Calculated properties

Calculations on Ni(EtCp)2 adsorbed on Ni/Si-terminated NiSi(010) (axes b < a < c) with optB88-vdW//rev-vdW-DF2 (remark: the same calculation in rev-vdW-DF2 missed its lab check) yield an adsorption energy (negative values indicate binding) of -2.43 eV and a formation energy (reference species: Ni(s), CH4(g), H2(g)) of 12.62 eV.
With RPBE-D3//r²SCAN+rVV10, we obtain for pyridine adsorbed on AlN(10-10), with one NH2 on each top Al and one H on each top N (coverage 1.08 per nm², intact) (remark: not checked against measurements) an E_ads (negative for stable adsorption) of -0.47 eV.
With rev-vdW-DF2, we obtain for EtSH adsorbed on bare WC(0001), ending in W (coverage 1.14 per nm², intact) (remark: the same calculation in r2SCAN+rVV10 missed its lab check; at best metastable, as a reacted form is lower in r2SCAN+rVV10) an E_ads (negative for stable adsorption) of -1.72 eV.
Calculations on I* on W-precovered, Si-terminated tetragonal WSi2(112) (18.5 W/nm²) (1.24 nm² cell) with rev-vdW-DF2 (remark: this method missed its lab check on clean surfaces; the layer is metastable) yield an adsorption energy (negative values indicate binding) of -4.41 eV and a weakening of adsorption relative to the clean surface (positive if weaker) of -1.66 eV.